Calculated properties

Compound	Symmetry	System	Functional	Remark	Result
L12 FePt3	Pm-3m, no. 221	-1.6% (001) biaxial strain	PBEsol+DMFT	not the ground state	largest screened d-shell local moment in the paramagnetic phase 2.832 μ_B; maximum equal-time d-shell moment 2.986 μ_B
Hf3RhFe2Al3	P-62m, no. 189	-	PBEsol+DMFT	-	largest screened d-shell local moment in the paramagnetic phase 0.332 μ_B; maximum equal-time d-shell moment 1.776 μ_B; quasi-particle mass in units of the bare band mass 1.235